DFT results

Crystal, Space group, System, Method, Bulk modulus [GPa]
Y2Pt4PbGe, P-6m2, superlattice with 2/2 periodicity, PET-OMat-S (machine-learned potential), 118